DFT results

| crystal | system | functional | remark | result |
|---|---|---|---|---|
| aqueous [In(HO2)(OH)(H2O)4]⁺ | octahedral, singlet, ligand bound by 1 O, protonated at O; ligand, in any protonation state: peroxide | B3LYP-D4/C-PCM with no outer waters | - | bond length from In to the ligand's O 2.114 Å; bond length from In to hydroxide 2.048 Å; shortest bond length from In to water 2.281 Å; longest bond length from In to water 2.306 Å |
| amorphous In-Ga-Zn oxide (In:Ga:Zn = 5:1:6) | O atom (bonded to 4 In; 3.86 Å from the defect) at interstitial H (charge -1; as a hydroxyl; nearest metals Zn at 2.4 Å, Zn at 2.5 Å, In at 2.7 Å, Zn at 2.9 Å and Zn at 3.3 Å) | LAK on r2SCAN geometries | such values missed their lab check; a learned potential made the glass; it may ionize in a larger cell; metals trap two of the electrons, and in HSE06 such forms are almost never as stable as charge +1 | quadrupole coupling C_Q of ¹⁷O 2.75 MHz |
| β-ZrF₄(100) plus one ZrF₄ formula unit | reaction Zr* + 4 F* + 2 HCl(g) → ZrF2Cl2(g) + 2 HF(g) at the added Zr atom (originally bonded to 6 F), cell area 1.54 nm² | r2SCAN+rVV10 | this method missed its lab check on which materials etch | overall reaction energy per atom removed 2.43 eV |
| wurtzite GaN with 8.33% Y on the cation sublattice | (0001) film, εxx = εyy = +3%, single SQS cell (Ga₄₄Y₄N₄₈), lowest unconstrained switching pathway found, 48 f.u. switched | PBEsol | not checked against measurements | switching barrier 81.8 meV per formula unit |